Computed values

orthorhombic Sr₃Ni₄Sn₄ (space group Immm, no. 71) by r2SCAN → average Sr Bader charge 1.39 e, average Ni Bader charge -0.56 e, average Sn Bader charge -0.48 e
tetragonal La₆GaAl (space group I4/mmm, no. 139) by r2SCAN → average La Bader charge 0.46 e, average Ga Bader charge -1.42 e, average Al Bader charge -1.36 e
orthorhombic Ba₂CuS₃ (space group Immm, no. 71) by r2SCAN+rVV10 → average Ba Bader charge 1.46 e, average Cu Bader charge 0.57 e, average S Bader charge -1.16 e
monoclinic La₃Ga₄Si₂ (space group C2/m, no. 12) by r2SCAN → average La Bader charge 1.40 e, average Ga Bader charge -0.60 e, average Si Bader charge -0.91 e
orthorhombic HfCrSi₂ (space group Pbam, no. 55) by r2SCAN → average Hf Bader charge 1.51 e, average Cr Bader charge 0.26 e, average Si Bader charge -0.89 e
monoclinic CaCo₃(P₂O₇)₂ (space group P2₁/c, no. 14) by r2SCAN+U → average Ca Bader charge 1.71 e, average Co Bader charge 1.49 e, average P Bader charge 3.88 e, average O Bader charge -1.55 e
hexagonal Ta₂Ni₃Zn (space group P6₃/mmc, no. 194) by r2SCAN → average Ta Bader charge 0.92 e, average Ni Bader charge -0.56 e, average Zn Bader charge -0.16 e
orthorhombic Zr₂Zn₃In₃ (space group Pmmm, no. 47) by r2SCAN → average Zr Bader charge 1.23 e, average Zn Bader charge -0.41 e, average In Bader charge -0.41 e
hexagonal Ti₆CuP₂ (space group P6̄2m, no. 189) by r2SCAN → average Ti Bader charge 1.05 e, average Cu Bader charge -2.15 e, average P Bader charge -2.07 e
orthorhombic ScRuPtAl (space group Pmmm, no. 47) by r2SCAN → average Sc Bader charge 1.59 e, average Ru Bader charge -1.38 e, average Pt Bader charge -1.99 e, average Al Bader charge 1.78 e
tetragonal Ca₂Rh₅SiB₂ (space group P4/mbm, no. 127) by r2SCAN → average Ca Bader charge 1.29 e, average Rh Bader charge -0.54 e, average Si Bader charge 0.36 e, average B Bader charge -0.13 e
cubic strontium magnesium tungstate (space group Fm3̄m, no. 225) by r2SCAN → average Sr Bader charge 1.65 e, average Mg Bader charge 1.76 e, average W Bader charge 3.13 e, average O Bader charge -1.36 e
tetragonal Pd₆PtZn (space group P4/mmm, no. 123) by r2SCAN → average Pd Bader charge -0.06 e, average Pt Bader charge -0.23 e, average Zn Bader charge 0.58 e
monoclinic Ac₂MgHfS₆ (space group P2₁/c, no. 14) by r2SCAN → average Mg Bader charge 1.71 e, average Ac Bader charge 2.13 e, average Hf Bader charge 2.26 e, average S Bader charge -1.37 e
LaMg5Pt2 (space group Immm) by r2SCAN → average La Bader charge 1.53 e, average Mg Bader charge 1.23 e, average Pt Bader charge -3.85 e
C5H9Cl2N3 (space group P21/c) by r2SCAN+rVV10 → average C Bader charge 0.30 e, average H Bader charge 0.34 e, average N Bader charge -1.02 e, average Cl Bader charge -0.76 e
orthorhombic Fe₂TaSi (space group Cmcm, no. 63) by r2SCAN → average Fe Bader charge -0.29 e, average Ta Bader charge 1.14 e, average Si Bader charge -0.56 e
orthorhombic Ba₂Ag₂Au₃ (space group Cmcm, no. 63) by r2SCAN → average Ba Bader charge 1.34 e, average Ag Bader charge -0.16 e, average Au Bader charge -0.78 e
orthorhombic CaCrH₅ (space group Pnma, no. 62) by r2SCAN → average Ca Bader charge 1.54 e, average Cr Bader charge 1.19 e, average H Bader charge -0.55 e
hexagonal BaCuSb (space group P6̄m2, no. 187) by r2SCAN+rVV10 → average Ba Bader charge 1.29 e, average Cu Bader charge -0.24 e, average Sb Bader charge -1.05 e
La2HgS4 (space group C2/m) by r2SCAN+rVV10 → average La Bader charge 1.95 e, average Hg Bader charge 0.52 e, average S Bader charge -1.11 e
Zn2CrF6 (space group P21/c) by r2SCAN+U → average Zn Bader charge 1.52 e, average Cr Bader charge 1.60 e, average F Bader charge -0.77 e
Cs2AgPuI6 (space group C2/m) by r2SCAN+U → average Cs Bader charge 0.87 e, average Ag Bader charge 0.37 e, average Pu Bader charge 1.76 e, average I Bader charge -0.64 e
rhombohedral CaSc₂Ni₉ (space group R3̄m, no. 166) by r2SCAN → average Ca Bader charge 1.32 e, average Sc Bader charge 1.55 e, average Ni Bader charge -0.49 e
CrVS3 (space group P21/m) by r2SCAN → average Cr Bader charge 1.39 e, average V Bader charge 1.48 e, average S Bader charge -0.96 e
La3Pd5 (space group P-62m) by r2SCAN → average La Bader charge 1.50 e, average Pd Bader charge -0.90 e
MoIr2Al8 (space group Immm) by r2SCAN → average Mo Bader charge -2.32 e, average Ir Bader charge -5.10 e, average Al Bader charge 1.57 e
rhombohedral KV(SO₄)₂ (space group R3̄, no. 148) by r2SCAN+U → average K Bader charge 0.91 e, average V Bader charge 2.08 e, average S Bader charge 4.10 e, average O Bader charge -1.40 e
triclinic CuGaI₃Cl (space group P1, no. 1) by r2SCAN+rVV10 → average Cu Bader charge 0.46 e, average Ga Bader charge 1.17 e, average I Bader charge -0.34 e, average Cl Bader charge -0.60 e
Au2GeBr6 (space group C2/c) by r2SCAN+rVV10 → average Au Bader charge 0.21 e, average Ge Bader charge 1.53 e, average Br Bader charge -0.33 e
trigonal AlTiTaO₆ (space group P3̄1c, no. 163) by r2SCAN → average Al Bader charge 2.59 e, average Ti Bader charge 2.36 e, average Ta Bader charge 3.10 e, average O Bader charge -1.34 e
tetragonal LaHfPt (space group P4/nmm, no. 129) by r2SCAN → average La Bader charge 1.21 e, average Hf Bader charge 1.53 e, average Pt Bader charge -2.74 e